## beta-silicon nitride in #176, Cr substituting for Si, charge -2, spin 2, about Cs symmetry, nucleus: Si with 4 N at 1.66 to 1.75 Å, 3.01 Å from the atom with the most spin, mean of 2 alike
DD-PBE0 on HSE06 geometries results
remark: the isotropic part lacks core polarization
²⁹Si isotropic hyperfine coupling constant: -7.07 MHz
²⁹Si dipolar hyperfine coupling T (A∥ = a_iso + 2T): -0.60 MHz

## ferroelectric o-phase (Pca21) Hf₀.₅Zr₀.₅O₂ (001) layer between two grounded Mo (110) contacts, 8 cation planes thick, ordered alloy, bcc Mo strained to fit the film, abrupt single-domain model, polarization counted from cubic fluorite, with 1/2 O added and 1/2 H added for each outermost cation at its top interface, polarized away from the top interface
LDA on r²SCAN+rVV10 geometries results
remark: the same calculation in HSE06 missed its lab check
electron Schottky barrier height with polarization pointing away from the interface: 1.49 eV
electron SBH at the interface on the head side of the polarization vector: 1.13 eV
p-type SBH (polarization away from the interface): 2.49 eV
Φp (P pointing toward the interface): 2.85 eV

## isolated neutral Mn–Fe atom pair, ΔE = E_pair − ΣE_atom, lowest electronic state identified
scalar-relativistic MP2 results
remark: not checked against measurements
energy relative to the separated atoms at R = 0.25 Å: 7158.6 eV
energy relative to the separated atoms at R = 0.3 Å: 4589.3 eV
energy relative to the separated atoms at R = 0.35 Å: 3109.0 eV
energy relative to the separated atoms at R = 0.4 Å: 2202.1 eV
energy relative to the separated atoms at R = 0.45 Å: 1568.9 eV
energy relative to the separated atoms at R = 0.5 Å: 1089.3 eV

## gaseous GaMe2(nBu), name: butyldimethylgallium
PBE0-D3(BJ)//ωB97X-D3(BJ) results
remark: not checked against measurements; the ion is at best metastable
adiabatic electron affinity (AEA): -0.06 eV
VDE (anion): 0.70 eV

## amorphous InGaZnO₄ quenched at 270 K/ps, O atom (bonded to 1 In, 2 Ga and 1 Zn at 1.88 to 2.34 Å), quenched sample no. 5, free of defects
r²SCAN with semicore states results
remark: such values missed their lab check; a learned potential made the glass
¹⁷O quadrupolar coupling constant C_Q: -3.02 MHz

## amorphous HfO₂ surface with an OH density of 6.7 nm⁻², reaction O-H* + Ru(EtCp)2 → O-Ru(EtCp)* + EtCpH (Ru(EtCp)2 = bis(ethylcyclopentadienyl)ruthenium) at a full inhibitor layer of 3-hexyne (bound by hexyne + H* → C6H11*; 2.5 per nm²), less one molecule per cell,, surface cell area 1.19 nm²
HSE06-D3(BJ)//r²SCAN+rVV10 results
remark: not checked against measurements; crowded by its periodic images; from a constrained structure, not a true saddle; one patch of a glass that a learned potential made
ETS − EIS, with the adsorbed state as initial state (IS): 2.69 eV

## amorphous In-Zn oxide (In:Zn = 1:1), In atom (bonded to 5 O and 1 H; to 5 O without the defect; 1.98 Å from the defect) at an O vacancy holding two H (charge 0; as two H on metals; the missing O was bonded to 3 In and 1 Zn; nearest metals Zn at 1.9 Å, In at 2.1 Å, In at 2.2 Å, In at 2.7 Å and Zn at 3.2 Å)
HSE06 on r²SCAN geometries results
remark: such values missed their lab check, which had only other elements; a learned potential made the glass
¹¹⁵In NQCC (C_Q): 248 MHz

## strontium- and tin-codoped wurtzite GaN, with 12.5% and 12.5% of cation sites occupied, respectively, cell and ions relaxed to zero stress, single Ga₃₆Sr₆Sn₆N₄₈ SQS cell
r²SCAN+rVV10 results
remark: not checked against measurements
lattice constant a: 3.319 angstrom
unit-cell edge c: 5.347 angstrom